Calculations on a two-dimensional (2D) nanosheet of Li2PdBr6 (P-31m, trigonal) (1 ML) with r²SCAN+D3(BJ) yield an electron affinity of 5.90 eV.
With PBEsol, we obtain for the (10-10) surface plane of RbAgF2 (R-3m, rhombohedral) (d_slab = 11.8 Å) an electron affinity of 3.08 eV.
With HSE06, we obtain for the (100) surface plane of PuOCl (P4/nmm, tetragonal) (d_slab = 7.9 Å) (remark: doubtful) an electron affinity of 1.95 eV.
Calculations on the (001) surface of CuGaOS (P21/c) (14.7 Å film) with HSEsol yield an electron affinity of 3.89 eV.
With HSE06, we obtain for the (001) surface plane of Na2HgF4 (C2/m, monoclinic) (d_slab = 15.3 Å) an electron affinity of 3.44 eV.
With MS2, we obtain for a sheet of AlOCl an electron affinity of 3.51 eV.
Calculations on the (100) surface plane of LiBaGaP2 (C2/m, monoclinic) (d_slab = 10.8 Å) with vdW-DF-C09 yield an electron affinity of 2.48 eV.
With TASK, we obtain for a two-dimensional (2D) nanosheet of HfSeTe an electron affinity of 4.38 eV.
Calculations on a two-dimensional (2D) nanosheet of Ga2TeSe (C2/m, monoclinic) (3-layer) with HSE12 yield an electron affinity of 3.77 eV.
Calculations on the (100) surface plane of In5P3Sb2 (C2, monoclinic) (d_slab = 14.5 Å) with LDA yield an electron affinity of 3.62 eV.
Calculations on the (010) surface plane of InGa3N3As (Cm, monoclinic) (d_slab = 8.7 Å) with r2SCAN yield an electron affinity of 4.53 eV.
Calculations on the (001) surface plane of trirutile NiTa2O6 (d_slab = 9.0 Å) with HSE06 yield an electron affinity of 4.31 eV.
With LDA, we obtain for a (10-11)-oriented film of AlP3 (≈10-Å-thick layer) an electron affinity of 4.26 eV.
Calculations on the (10-11) surface plane of Li2CeN2 (P-3m1, trigonal) (d_slab = 10.7 Å) with LAK yield an electron affinity of 1.85 eV.
With r2SCAN, we obtain for the (100) surface of Cd2OSe (Cmc21) (9.3 Å film) an electron affinity of 4.63 eV.
With r2SCAN, we obtain for a two-dimensional (2D) nanosheet of MoNCl3 (P-1, triclinic) (1 ML) an electron affinity of 6.05 eV.